Calculated properties

| Compound | Symmetry | Theory | Calculated band gap [eV] |
|---|---|---|---|
| Sc2TeSe | R-3m | HSE06 | 0.00 |